DFT results

crystal & space group & method & result \\
\hline
Ba4N12Te & R-3, No. 148 & r2SCAN meta-GGA & density of states at the Fermi level 0.42 per eV per atom \\
La2Zn4Al3Sn & P-4m2, No. 115 & r2SCAN meta-GGA & average Bader volume of La 23.6 Å^3; average Bader volume of Zn 21.7 Å^3; average Bader volume of Al 15.4 Å^3; average Bader volume of Sn 26.6 Å^3 \\
Zr3Ni8Zn & R3m, No. 160 & r2SCAN meta-GGA & absorption cross section per particle volume (C_abs/V) for a small sphere immersed in water, 400 to 700 nm 14 μm²/μm³; absorption cross section per particle volume (C_abs/V) for a small sphere immersed in water, 700 to 1350 nm 3.2 μm²/μm³ \\
Sr2LaSb2 & P-3m1, No. 164 & r²SCAN+rVV10 & occupation n_5d per La atom 2.0; occupation n_4f per La atom 0.2; normalized first moment of the occupied La 4f projected density of states about EF -1.79 eV; occupation n_5s per Sb atom 1.7; normalized first moment of the occupied Sb 5s projected density of states about EF -9.29 eV; occupation n_5p per Sb atom 4.4 \\
Cu2RhSe2S & C2/m, No. 12 & r2SCAN meta-GGA & real part of the dielectric constant at a wavelength of 633 nm 3.2; imaginary dielectric function ε2(633 nm) 13 \\
Ba3Cu2Sb4 & C2/m & r²SCAN+rVV10 & average Bader volume of Ba 29.7 Å^3; average Bader volume of Cu 18.5 Å^3; average Bader volume of Sb 41.3 Å^3 \\
CoNiPt4 & P4/mmm, No. 123 & r2SCAN meta-GGA & DOS(EF) (with SOC) 0.82 per eV per atom; spin-orbit-corrected cohesive energy E_coh 5.08 eV per atom \\
MgMn2Au4Al & P4/mmm, No. 123 & r2SCAN meta-GGA & occupation n_3d per Mn atom 5.5; normalized first moment of the occupied Mn 3d projected density of states about EF -3.49 eV; occupation n_5d per Au atom 9.7; normalized first moment of the occupied Au 5d projected density of states about EF -5.32 eV; occupation n_3p per Al atom 2.8; normalized first moment of the occupied Al 3p projected density of states about EF -4.21 eV \\